CCSD(T)//ωB97X-D3(BJ) predicts that the formation of the Co(OH)⁺/Cl⁻ ion pair in electron collisions with free CoCl(OH) molecules (remark: not checked against measurements) has a 0 K thermochemical threshold energy of 9.00 eV.